According to DFT-r2SCAN, G-phase Ni16Mn6Si7 has a nearest neighbours (Ni–Si) of 2.25 Å and a nearest neighbours (Mn–Ni) of 2.62 Å.
According to r2SCAN+U, AlMnF5 (C2/c, #15) has a hole mass (at 5° from a) of 10 m_e and a hole mass (along b) of 19 m_e.
At the DFT-r2SCAN level, SrGaGe3 (P21/m) shows a field gradient Vzz (Sr) of -3.96 ×10²¹ V/m², a field gradient's asymmetry (Sr) of 0.83, a quadrupole coupling size (Sr) of 29.2 MHz, a highest NQR line (Sr) of 4.59 MHz, a field gradient Vzz (Ga) of -1.51 ×10²¹ V/m² and a field gradient's asymmetry (Ga) of 0.03.
According to DFT-r2SCAN, FrIrTeO6 (Imma) has an electrons per atom (filled shells, Ir 5d) of 6.3, a band centre from the valence band top (filled shells, Ir 5d) of -4.33 eV, an electrons per atom (filled shells, Te 5s) of 0.7, a band centre from the valence band top (filled shells, Te 5s) of -10.77 eV, an electrons per atom (filled shells, Te 5p) of 1.3 and a band centre from the valence band top (filled shells, Te 5p) of -6.80 eV.
At the DFT-r2SCAN level, AuNb4C2Se (P-6m2, #187) shows an electrons per atom (filled shells, Se 4p) of 4.4 and a band centre from the Fermi level (filled shells, Se 4p) of -5.37 eV.
According to DFT-r2SCAN, Cr5TiP3 (P21/m, #11) has a volume of 12.8 Å³/atom.
At the DFT-r2SCAN level, Ag4YCa (Cmmm, #65) shows a mean Bader charge (Ca) of 1.35 e, a mean Bader charge (Y) of 1.64 e and a mean Bader charge (Ag) of -0.75 e.
According to r2SCAN+U, Mo2CaBa3O9 (C2, #5) has a theoretical band gap of 0.99 eV.
According to r2SCAN+SOC, haidingerite (CaHAsO4·H2O) has a valence spin splitting of 0.00 meV, a valence spin splitting coefficient α of 0.00 eV Å, a conduction spin splitting of 0.00 meV and a conduction spin splitting coefficient α of 0.00 eV Å.
According to DFT-r2SCAN, Ni6CoCr2 (Fmmm, #69) has an electrons per atom (filled shells, Cr 3d) of 5.1, a band centre from the Fermi level (filled shells, Cr 3d) of -2.25 eV, an electrons per atom (filled shells, Co 3d) of 7.7, a band centre from the Fermi level (filled shells, Co 3d) of -2.69 eV, an electrons per atom (filled shells, Ni 3d) of 8.8 and a band centre from the Fermi level (filled shells, Ni 3d) of -2.16 eV.
According to DFT-r2SCAN, AuLaBa (I4mm, #107) has an electrons per atom (filled shells, Au 5d) of 9.6 and a band centre from the Fermi level (filled shells, Au 5d) of -4.79 eV.
According to DFT-r2SCAN, Zn7Pd2Mg3 (R-3m, #166) has an interband ε2 (3 eV) of 11 and an interband ε2 (5 eV) of 3.3.
At the DFT-r2SCAN level, PdZr2 (I4/mcm, #140) shows a nearest neighbours (Pd–Pd) of 2.71 Å and a nearest neighbours (Zr–Pd) of 2.86 Å.
According to r2SCAN+U, Ba3Ce2(CO3)5F2 (C2/m) has an elastic constant (C46) of 12.2 GPa.
At the r2SCAN shifted to the HSE06 gap level, Au5Er2F21 (P-1, #2) shows a refractive index at 589 nm (at 40° from b) of 1.65, a refractive index at 589 nm (at 52° from b) of 1.72 and a refractive index at 589 nm (at 40° from a) of 1.73.
At the DFT-r2SCAN level, ZnCu3Ca2P4 (P-4m2, #115) shows an electrons per atom (filled shells, Cu 3d) of 9.7, a band centre from the Fermi level (filled shells, Cu 3d) of -3.72 eV, an electrons per atom (filled shells, Zn 3d) of 10, a band centre from the Fermi level (filled shells, Zn 3d) of -8.17 eV, an electrons per atom (filled shells, P 3p) of 4.3 and a band centre from the Fermi level (filled shells, P 3p) of -4.03 eV.
According to DFT-r2SCAN, Fe6MnP4 (P-6m2, #187) has a bulk modulus of 143 GPa.
At the DFT-r2SCAN level, Sr3TeO6 (R-3) shows a gap slope with pressure of 76.9 meV/GPa, a theoretical gap slope with log volume of -8.11 eV, a theoretical least direct gap slope with log volume of -8.68 eV and a hydrostatic bulk modulus of 105 GPa.
At the DFT-r2SCAN level, SnGaBa (P63/mmc, #194) shows a bulk modulus of 39 GPa.
According to DFT-r2SCAN, Ir3Nd5 (P4/ncc, #130) has a states at Fermi level with spin-orbit coupling of 0.70 per eV per atom.
At the DFT-r2SCAN level, BiMg3 (I4/mmm, #139) shows an absorption of a small sphere in water (400 to 700 nm) of 12 μm²/μm³ and an absorption of a small sphere in water (700 to 1350 nm) of 3.9 μm²/μm³.
At the DFT-r2SCAN level, ZnAu2Sc3 (P-3m1, #164) shows a mean Bader charge (Sc) of 1.60 e, a mean Bader charge (Au) of -1.95 e and a mean Bader charge (Zn) of -0.91 e.
According to DFT-r2SCAN, Ru2Ca2Ge2C (C2/m, #12) has a volume of 18.1 Å³/atom.
According to DFT-r2SCAN, Li7N2At (R3m, #160) has an electron density of states mass of 0.27 m_e, an effective density of conduction states at 300 K of 3.5e+18 per cm³, a distance to the next conduction band of 2.28 eV, a hole mass of 25 m_e, a hole density of states mass of 28 m_e and an effective density of valence states at 300 K of 3.7e+21 per cm³.